Computed values

crystal & space group & system & measured & method & remark & result \\
\hline
hexagonal ordered Ge1.5Si1.5N4 & P-6, hexagonal & neutral N vacancy (next to 3 Ge), calculated in a cell of 28 atoms & - & DFT-LDA & - & calculated widest gap near the Fermi level 1.592 eV; calculated gap between filled and empty levels 0.000 eV \\
zinc-blende gallium antimonide & F-43m, cubic & (110) facet, 4.3 Å thick film & electron affinity 4.06 eV (single crystal, (110) face, photoelectric threshold minus gap) & DFT (PBEsol) & - & electron affinity 3.9 eV \\
monoclinic Mo4S4Se3Te & Pm, monoclinic & substitutional Nb on the Mo site (next to 5 S and 1 Se), x_Nb = 12.5% & - & r2SCAN+D3(BJ) & - & calculated widest gap near the Fermi level 0.598 eV; calculated gap between filled and empty levels 0.000 eV \\
trigonal ordered In0.5Al0.5Sb & P3m1, trigonal & (11-20) facet, 8.9 Å thick film & - & DFT (PBEsol) & - & ionization potential 4.9 eV \\
trigonal MgCdZnS3 & P3m1, trigonal & substitutional Br on the S site (next to 3 Cd and 3 Zn), site fraction 1/12 & - & DFT (PBEsol) & - & substitution energy 0.3 eV \\
PbZrS2F2 & - & nanosheet & - & DFT (PBEsol) & - & lattice constant a 3.685 Å; height between the outermost atoms 4.815 Å \\
TiTaC2 & R-3m & (11-20) surface, 9.3 Å film & - & r2SCAN meta-GGA & - & density of states within about 0.2 eV of the Fermi level 0.362 states/eV per atom \\
orthorhombic platinum silicide & Pnma, orthorhombic & (100) facet, 11.3 Å thick film & - & optB88-vdW & doubtful: it includes the strain energy of another functional's geometry & surface energy 1.6 J/m2 \\